First-principles data

We ran LAK + Landauer transport on C at the Σ9 (221)[1-10] symmetric tilt grain boundary in bcc Mo (interstitial, 1.12 solute atoms per nm²) (remark: the same calculation in r2SCAN missed its lab check on pure metals' clean boundaries; may not be converged) and found that its specific resistance added to the clean boundary's is -0.018 fΩ m², its specific resistance is 0.927 fΩ m², its mean electron reflection probability is 51.6 % and its Landauer conductance per area is 0.5570 ×10¹⁵ S/m².
When the sulfur-containing Σ75 asymmetric boundary (3 -4 0)/(2 -11 10) (52.2° misorientation) in NiAl (CsCl type) (lowest arrangement found, 3.25 solute atoms per nm²) is calculated with PBEsol + Landauer transport (remark: the same calculation in r2SCAN missed its lab check on pure metals' clean boundaries; the solute changed the boundary's structure; may not be converged), the specific resistance added to the clean boundary's is 0.247 fΩ m², the specific resistance is 0.935 fΩ m², the mean electron reflection probability (incident from the (3 -4 0) grain) is 49.0 %, the mean electron reflection probability (incident from the (2 -11 10) grain) is 49.4 % and the Landauer conductance per area is 0.5256 ×10¹⁵ S/m².